Computed values

At the BEEF-vdW on rev-vdW-DF2 geometries level, an ordered monolayer of the thiol C12H10S (R-SH → RS* + ½ H2, R = biphenyl-4-yl) on uncoated NiAl(110) substrate (molecular coverage 3.46 nm⁻², 2 per periodic cell) (remark: not checked against measurements) shows a reaction energy per molecule (from the uncoated surface and the gas, negative if favourable) of -1.21 eV and a work function of the uncoated surface of 4.91 eV.

At the optB88-vdW on rev-vdW-DF2 geometries level, an ordered monolayer of the carboxylic acid C19H38O2 (R-COOH → RCOO* + H*, R = octadecyl, H* on a surface anion) on bare α-Al2O3(1-102) (4.11 molecules per nm², 1 per cell) (remark: not checked against measurements) shows a reaction energy per molecule (from the uncoated surface and the gas, negative if favourable) of -5.24 eV.

According to r²SCAN+rVV10 on rev-vdW-DF2 geometries, an ordered monolayer of the phosphonic acid C12H27O3P (R-PO(OH)2 → RPO3* + H2, R = dodecyl) on unmodified aluminum (111) (molecular coverage 3.63 nm⁻², 1 per periodic cell) (remark: not checked against measurements; a thicker slab binds a little more weakly) has a reaction energy per molecule (from the uncoated surface and the gas, negative if favourable) of -4.21 eV.

At the rev-vdW-DF2 level, an ordered monolayer of the thiol C18H38S (R-SH → RS* + H*, R = octadecyl, H* on a surface anion) on clean rutile GeO2 (110) surface (molecular coverage 3.74 nm⁻², 2 per periodic cell) (remark: not checked against measurements; sensitive to the slab's thickness) shows a reaction energy per molecule (from the uncoated surface and the gas, negative if favourable) of -2.70 eV and a reaction energy per area (from the uncoated surface and the gas, negative if favourable) of -10.1 eV/nm².

According to rev-vdW-DF2, an ordered monolayer of the carboxylic acid C11H5F17O2 (R-COOH → RCOO* + H*, R = 1H,1H,2H,2H-perfluorodecyl, H* on a surface anion) on bare tetragonal SrTiO3(001), SrO-ended (molecular coverage 3.3 nm⁻², 1 per periodic cell) (remark: not checked against measurements) has a reaction energy per molecule (from the uncoated surface and the gas, negative if favourable) of -2.75 eV and a reaction energy per area (from the uncoated surface and the gas, negative if favourable) of -9.1 eV/nm².

At the rev-vdW-DF2 level, an ordered monolayer of the carboxylic acid C7H5F9O2 (R-COOH → RCOO* + ½ H2, R = 1H,1H,2H,2H-perfluorohexyl) on unmodified tantalum (110) (molecular coverage 3.72 nm⁻², 2 per periodic cell) (remark: not checked against measurements; a carboxylate has bent over, and binds through its carbon too) shows a reaction energy per molecule (from the uncoated surface and the gas, negative if favourable) of -3.87 eV and a reaction energy per area (from the uncoated surface and the gas, negative if favourable) of -14.4 eV/nm².

At the rev-vdW-DF2 level, an ordered monolayer of the carboxylic acid C5H10O2 (R-COOH → RCOO* + ½ H2, R = butyl) on unmodified titanium (0001) (molecular coverage 3.85 nm⁻², 2 per periodic cell) (remark: not checked against measurements; r2SCAN+rVV10's magnetism here may be an artefact; a carboxylate has bent over, and binds through its carbon too; without spin, though the layer may be magnetic) shows a reaction energy per molecule (from the uncoated surface and the gas, negative if favourable) of -5.19 eV and a reaction energy per area (from the uncoated surface and the gas, negative if favourable) of -20.0 eV/nm².

According to BEEF-vdW on rev-vdW-DF2 geometries, an ordered monolayer of the amine C6H7N (R-NH2 → RNH2*, R = phenyl) on unmodified iridium (111) (molecular coverage 3.93 nm⁻², 2 per periodic cell) (remark: not checked against measurements; a thicker slab probably binds a little more strongly) has a reaction energy per molecule (from the uncoated surface and the gas, negative if favourable) of -0.70 eV.

At the r²SCAN+rVV10 on rev-vdW-DF2 geometries level, an ordered monolayer of the thiol C11H25NS (R-SH → RS* + ½ H2, R = 11-aminoundecyl) on bare Ag(111) (3.97 molecules per nm², 2 per cell) (remark: not checked against measurements; without the metal adatoms that real thiolates bind) shows a reaction energy per molecule (from the uncoated surface and the gas, negative if favourable) of -1.85 eV.

According to rev-vdW-DF2, an ordered monolayer of the carboxylic acid C12H24O2 (R-COOH → RCOO* + ½ H2, R = undecyl) on bare RuAl(110) (3.19 molecules per nm², 2 per cell) (remark: not checked against measurements; r2SCAN+rVV10's magnetism here may be an artefact) has a reaction energy per molecule (from the uncoated surface and the gas, negative if favourable) of -2.09 eV, a reaction energy per area (from the uncoated surface and the gas, negative if favourable) of -6.7 eV/nm² and a work function of the uncoated surface of 4.95 eV.

At the rev-vdW-DF2 level, an ordered monolayer of the alcohol C12H26O (R-OH → RO* + ½ H2, R = dodecyl) on unmodified platinum (111) (molecular coverage 5 nm⁻², 1 per periodic cell) (remark: not checked against measurements) shows a reaction energy per molecule (from the uncoated surface and the gas, negative if favourable) of -0.54 eV, a reaction energy per area (from the uncoated surface and the gas, negative if favourable) of -2.7 eV/nm² and a work function of the uncoated surface of 5.98 eV.

According to r²SCAN+rVV10 on rev-vdW-DF2 geometries, an ordered monolayer of the sulfonic acid C6H6O3S (R-SO3H → RSO3* + H*, R = phenyl, H* on a surface anion) on bare rutile TiO2(110) (2.61 molecules per nm², 1 per cell) (remark: not checked against measurements; sensitive to the slab's thickness) has a reaction energy per molecule (from the uncoated surface and the gas, negative if favourable) of -2.75 eV.

At the r²SCAN+rVV10 on rev-vdW-DF2 geometries level, an ordered monolayer of the sulfonic acid C10H5F17O3S (R-SO3H → RSO3* + H*, R = 1H,1H,2H,2H-perfluorodecyl, H* on a surface anion) on bare m-ZrO2(-111) surface (molecular coverage 2.25 nm⁻², 1 per periodic cell) (remark: not checked against measurements) shows a reaction energy per molecule (from the uncoated surface and the gas, negative if favourable) of -4.04 eV.

At the optB88-vdW on rev-vdW-DF2 geometries level, an ordered monolayer of the phosphonic acid C8H19O3P (R-PO(OH)2 → RPO3H* + H*, R = octyl, H* on a surface anion) on clean rutile SnO2 (110) surface (molecular coverage 4.66 nm⁻², 2 per periodic cell) (remark: not checked against measurements; sensitive to the slab's thickness; not every molecule is bonded to the surface; a proton has passed between the heads, so the equation gives their average form) shows a reaction energy per molecule (from the uncoated surface and the gas, negative if favourable) of -3.53 eV.

At the BEEF-vdW on rev-vdW-DF2 geometries level, an ordered monolayer of the sulfonic acid C10H5F17O3S (R-SO3H → RSO3* + ½ H2, R = 1H,1H,2H,2H-perfluorodecyl) on unmodified gold (111) (molecular coverage 3.43 nm⁻², 1 per periodic cell) (remark: not checked against measurements; without the herringbone reconstruction) shows a reaction energy per molecule (from the uncoated surface and the gas, negative if favourable) of -0.79 eV and a work function of the uncoated surface of 5.37 eV.

According to rev-vdW-DF2, an ordered monolayer of the thiol C8H18S (R-SH → RS* + H*, R = octyl, H* on a surface anion) on uncoated RuO2(110) substrate (molecular coverage 3.4 nm⁻², 2 per periodic cell) (remark: not checked against measurements; r2SCAN+rVV10's magnetism here may be an artefact; without spin, though the layer may be magnetic) has a reaction energy per molecule (from the uncoated surface and the gas, negative if favourable) of -2.65 eV and a reaction energy per area (from the uncoated surface and the gas, negative if favourable) of -9.0 eV/nm².

According to rev-vdW-DF2, an ordered monolayer of the thiol C12H26S (R-SH → RS* + ½ H2, R = dodecyl) on bare ZrN(100) (3.18 molecules per nm², 1 per cell) (remark: not checked against measurements) has a reaction energy per molecule (from the uncoated surface and the gas, negative if favourable) of -2.80 eV, a reaction energy per area (from the uncoated surface and the gas, negative if favourable) of -8.9 eV/nm² and a work function of the uncoated surface of 2.73 eV.

According to BEEF-vdW on rev-vdW-DF2 geometries, an ordered monolayer of the thiol C4H10S (R-SH → RS* + ½ H2, R = butyl) on clean Ta-terminated θ-TaN(0001) (molecular coverage 4.48 nm⁻², 1 per periodic cell) (remark: not checked against measurements; the uncoated surface has a lower, rebuilt form) has a reaction energy per molecule (from the uncoated surface and the gas, negative if favourable) of -2.73 eV.

According to rev-vdW-DF2, an ordered monolayer of the phosphonic acid C8H19O3P (R-PO(OH)2 → RPO3H* + ½ H2, R = octyl) on bare CoSi2(111), ending in a Si-Co-Si trilayer (molecular coverage 3.28 nm⁻², 2 per periodic cell) (remark: not checked against measurements; includes a rearrangement of the surface) has a reaction energy per molecule (from the uncoated surface and the gas, negative if favourable) of -2.52 eV and a reaction energy per area (from the uncoated surface and the gas, negative if favourable) of -8.3 eV/nm².

At the rev-vdW-DF2 level, an ordered monolayer of the carboxylic acid C13H26O2 (R-COOH → RCOO* + H*, R = dodecyl, H* on a surface anion) on uncoated MgO(100) substrate (molecular coverage 4.55 nm⁻², 2 per periodic cell) (remark: not checked against measurements) shows a reaction energy per molecule (from the uncoated surface and the gas, negative if favourable) of -2.41 eV and a reaction energy per area (from the uncoated surface and the gas, negative if favourable) of -10.9 eV/nm².

At the rev-vdW-DF2 level, an ordered monolayer of the carboxylic acid C7HF5O2 (R-COOH → RCOO* + ½ H2, R = pentafluorophenyl) on uncoated TiN(100) substrate (molecular coverage 3.74 nm⁻², 2 per periodic cell) (remark: not checked against measurements) shows a reaction energy per molecule (from the uncoated surface and the gas, negative if favourable) of -2.75 eV, a reaction energy per area (from the uncoated surface and the gas, negative if favourable) of -10.3 eV/nm² and a work function of the uncoated surface of 3.19 eV.

According to optB88-vdW on rev-vdW-DF2 geometries, an ordered monolayer of the silanetriol C18H40O3Si (O-H* + R-Si(OH)3 → O-Si(OH)2R* + H2O, R = octadecyl) on hydroxylated wurtzite ZnO(0001), with 5.6 bridging OH per nm² (molecular coverage 3.7 nm⁻², 2 per periodic cell) (remark: not checked against measurements; the polar slab has an unscreened field; the silanes aren't cross-linked; protons moved, so the layer isn't quite the equation's product; includes a rearrangement of the surface) has a reaction energy per molecule (from the uncoated surface and the gas, negative if favourable) of -3.65 eV.

According to optB88-vdW on rev-vdW-DF2 geometries, an ordered monolayer of the silanetriol C12H12O3Si (O-H* + R-Si(OH)3 → O-Si(OH)2R* + H2O, R = biphenyl-4-yl) on 4H-SiC(0001), with one OH on each top Si atom (3.49 molecules per nm², 2 per cell) (remark: not checked against measurements; on the hexagonally stacked one of this polytype's two terraces; the silanes aren't cross-linked) has a reaction energy per molecule (from the uncoated surface and the gas, negative if favourable) of -1.31 eV.

At the BEEF-vdW on rev-vdW-DF2 geometries level, an ordered monolayer of the carboxylic acid C7H5F9O2 (R-COOH → RCOO* + ½ H2, R = 1H,1H,2H,2H-perfluorohexyl) on unmodified ruthenium (0001) (molecular coverage 2.27 nm⁻², 1 per periodic cell) (remark: not checked against measurements) shows a reaction energy per molecule (from the uncoated surface and the gas, negative if favourable) of -1.43 eV and a work function of the uncoated surface of 5.23 eV.